Computed values

Q: What does HSE06 hybrid DFT give for Ag3K3Sb2 (R-3m) (remark: doubtful)?
A: The conduction-band effective mass is 0.29 m_e.

Task: estimate the HSE06 hybrid DFT result for AsBN4Si (R3).
Answer: calculated smallest valence-to-conduction band gap at the same k-point 5.746 eV

Q: What does r2SCAN+rVV10 give for At2Pb (P63mc) (uniaxial strain ∥ [11-20]: +1.2%)?
A: The length of lattice vector a is 4.609 angstrom, the cell length c is 14.48 angstrom, the mass per unit volume is 7.757 g/cm³, the avg. NN distance r_NN is 3.312 angstrom, the minimum first-shell distance around Pb is 3.312 angstrom and the distance from Pb to its farthest first-shell neighbor is 3.317 angstrom.

Task: estimate the SCAN result for MnW3V8 (P-4m2).
Answer: electronic DOS in a window of about ±0.4 eV centered on the Fermi energy 0.747 states/eV per atom, spin polarisation near the Fermi level 32.39 % and max. atomic spin moment m_s 3.467 μ_B

Task: estimate the BEEF-vdW result for ClCoF (P21/m).
Answer: magnetic moment 1.00 μ_B/atom

Q: What does v2-sregTM give for A15 Nb3Sn (Pm-3n) (under uniaxial strain of +2% in the [111] direction, other dimensions fixed)?
A: The calculated band gap is 0.00 eV.
In the lab, unstrained Nb3Sn (A15, Pm-3n) shows a band gap of 0 eV (a metal, no gap).

Task: estimate the DFT (PBEsol) result for Cl3Mg3P (Pm-3m).
Answer: E_form -1.44 eV per atom

Q: What does r2SCAN meta-GGA give for NbW (Fd-3m)?
A: The cell volume per atom is 16.7 Å^3/atom.

Q: What does HSE06 hybrid DFT give for MgSe5Zn4 (I-4m2)?
A: The calculated band gap is 2.53 eV.

Task: estimate the PET-OMAD-S (machine-learned potential) result for Ag2CuSbTe4 (I-42m).
Answer: cell volume per atom 30.5 Å^3/atom

Task: estimate the DFT-LDA result for InSc3SeTe5 (R3m).
Answer: E_form -1.03 eV per atom

Q: What does DFT (PBEsol) give for hexagonal NNi3 ((10-10)-plane biaxial strain: +2.4%) (remark: without LO-TO splitting)?
A: The ω_max(Γ) is 636 1/cm.

Q: What does SevenNet-0 (machine-learned potential) give for Al4PdSi (I41/amd)?
A: The cell volume per atom is 17.8 Å^3/atom.

Q: What does PET-OMat-S (machine-learned potential) give for AlGePt5 (P4/mmm)?
A: The isotropic shear modulus μ (Hill approximation) is 69.86 GPa, the Hill-averaged Young's modulus is 187.0 GPa, the stiffness matrix element C11 is 254.8 GPa, the stiffness matrix element C12 is 168.3 GPa, the stiffness matrix element C13 is 159.9 GPa and the stiffness matrix element C33 is 250.7 GPa.

Q: What does HSE06 hybrid DFT give for AgBaCaZn (Amm2)?
A: The calculated band gap is 0.00 eV.

Q: What does optB88-vdW give for LaP2Rh2 (I4/mmm)?
A: The electronic DOS in a window of about ±0.2 eV centered on the Fermi energy is 0.752 states/eV per atom.